With harmonic transition-state theory on optB88-vdW//rev-vdW-DF2, we obtain for the reaction Ru(Cp)* → Ru* + (Cp)* on Ru(10-15) (remark: the same calculation in rev-vdW-DF2 missed its lab check on barriers) a log10(k_1/s⁻¹), forward step, T = 200 °C of 2.6, a log10(k_1/s⁻¹), forward step, T = 300 °C of 4.4, a log10(k_1/s⁻¹), forward step, T = 400 °C of 5.8 and a 300 °C reverse rate constant per site at unit coverages, log10(k/s⁻¹) of 6.8.

With harmonic transition-state theory on r²SCAN+rVV10//rev-vdW-DF2, we obtain for the reaction CHNH2* → NH2* + CH* on Mo(110) (remark: the same calculation in rev-vdW-DF2 missed its lab check on barriers) a log10(k_1/s⁻¹), forward step, T = 200 °C of 7.2, a log10(k_1/s⁻¹), forward step, T = 300 °C of 8.3, a log10(k_1/s⁻¹), forward step, T = 400 °C of 9.1 and a 300 °C reverse rate constant per site at unit coverages, log10(k/s⁻¹) of -5.4.